Computed values

crystal	case	theory	Rh-C bond length in the transition state (breaking bond) [Å]	magnitude of the imaginary vibrational wavenumber at the saddle point, slab kept rigid [cm⁻¹]	net adsorbate charge at the transition state from Bader analysis [e]	ZPE difference between transition state and initial state [eV]
reaction Rh(MeCp)(chd)* → Rh(chd)* + (MeCp)* on Rh(211) precovered with 7.3 CO per nm²	1.78 nm² cell, chd: 1,3-cyclohexadiene	rev-vdW-DF2	2.34	95	0.42	-0.08